First-principles data

(1 0 0) AgBiSF$_{2}$ surface in Cmcm, 7.6 Å thick; SevenNet-l3i5 (machine-learned potential) (remark: doubtful: the cells may differ in a second way, such as a distortion that only some of them made, so their differences needn't come from the stated change); E$_{surf}$ 0.22 J/m²